Simulation summary

r2SCAN meta-GGA run on Ti2Se2S (P2_1/m) finished: enthalpy of formation = -1.4 eV atom⁻¹
r2SCAN+rVV10 run on Cs2PdBr6 (I4/mmm) finished: enthalpy of formation = -1.1 eV atom⁻¹
r2SCAN+rVV10 run on AgNbO3 (R3c) finished: enthalpy of formation = -2.1 eV atom⁻¹
r2SCAN meta-GGA run on beta-MgPd3 (Pm-3m) finished: enthalpy of formation = -0.5 eV atom⁻¹